* MoW3Te8 (Pm): OFR2 (remark: doubtful: it includes the strain energy of another functional's geometry) formation energy from the elements -0.17 eV atom⁻¹
* InAu₃Sb₂ (Cmcm): HSE06 hybrid DFT electronic DOS in a window of about ±0.4 eV centered on the Fermi energy 0.313 states/eV per atom
* HgCdMg₂Se₄ (I4̄2m): r2SCAN meta-GGA a 6.074 Å, c 12.01 Å
* PdCuAl2 (Fm-3m), Au substituting for Pd, 1 in 8: GGA-PBEsol ΔE_sub 1.29 eV
* Cu₃Ru₂NiCo (Imm2): GGA-PBEsol electronic DOS in a window of about ±0.4 eV centered on the Fermi energy 1.136 states/eV per atom, spin polarization near the Fermi level -2.95 %, highest spin moment of any atom 0.635 Bohr magnetons, E_mix (ref. CoNi₃Cu₃ and CoRu₃Cu₃, both Imm2) 32.26 meV per atom
* Nb₂Hf₂CN₃ (P2/m): TM electronic DOS in a window of about ±0.4 eV centered on the Fermi energy 0.371 states/eV per atom
* Zn₂Ni₃Ba (P6/mmm), V_Zn (q = 0), 36-atom cell: r2SCAN meta-GGA mean outward displacement of first-shell atoms from the defect site 0.038 Å, largest host-atom relaxation distance 0.295 Å
* BiHgNaF₆ (P3), V_F (q = 0) (next to 2 Bi, 8 F, 1 Hg and 1 Na), 27-atom cell: r2SCAN meta-GGA total magnetic moment per cell 1 Bohr magnetons, highest spin moment of any atom 0.327 Bohr magnetons
* NaGeP (P6₃mc), (112̄0) facet, 3.6 Å film: r²SCAN+rVV10 E_vac − E_CBM 2.64 eV
* CaO3, (010) film, about 9 Å thick: HSE06 hybrid DFT E_vac − E_CBM 1.44 eV
* Ga₃Y₅Ge (Cm): GGA-PBEsol electronic DOS in a window of about ±0.4 eV centered on the Fermi energy 0.735 states/eV per atom, E_mix (ref. Y₅Ga₄ and Y₅Ge₄, both C2/m) -7.250 meV per atom
* Rh6CuAl5 (Cmmm), (010) surface, 6.3 Å film: PET-MAD-S 1.6 (machine-learned potential) surface energy per unit area 2.32 J m-2
* PtTl₂Br₄ (P4/mmm): HSE06 hybrid DFT a 7.518 Å, c 4.486 Å, calculated density 6.048 g/cc, ⟨d_NN⟩ 2.738 Å, average distance from Pt to its 4 nearest neighbors 2.440 Å
* AlZn₂Y₃Mg₃, (10-10) film, about 13 Å thick (on the ordered crystal's own axes): HISS (remark: doubtful: the cells may differ in a second way, such as a distortion that only some of them made, so their differences needn't come from the stated change) workfunction 3.19 eV
* IrMgRbCl₆ (P312), (112̄0) facet, 9.4 Å film: GGA-PBEsol E_vac − E_CBM 5.25 eV
* Pd₄ScAs₂ (P4₂/mnm), (001) facet, 10.0 Å film: HSE06 hybrid DFT workfunction 4.68 eV
* ZnAgPdCa (R3m): GGA-PBEsol Debye temperature derived from elastic moduli 240.6 K
* chalcopyrite CuInSe2 (I-42d), Li substituting for In, 1 in 10: SevenNet-0 (machine-learned potential) ΔE_sub -0.57 eV
* Ta₅C₂N₃ (P6̄m2): HLE17 electronic DOS in a window of about ±0.4 eV centered on the Fermi energy 0.457 states/eV per atom
* Cs3RbSc4S8 (R3m): r2SCAN meta-GGA formation energy from the elements -1.99 eV atom⁻¹
* NiRu₂Ba₃O₉ (P3̄m1), Mn_Ru, 1 in 4: GGA-PBEsol (remark: not the ground state) a 5.589 Å, c 6.861 Å, doped-site bond distance d_avg, averaged over the 6 nearest neighbours 1.939 Å, change in average atomic volume -1.559 %
* PtBiSb (P213), neutral Bi-on-Pt antisite, 24-atom cell, from the pure elements: GGA-PBEsol formation energy E_f 2.78 eV
* δ-Al₃FeSi₂ (Pbcn): GGA-PBEsol formation energy from the elements -0.31 eV atom⁻¹
* SrAl2 (P6/mmm), (11-20) surface, 6.9 Å film: DFT-LDA workfunction 3.69 eV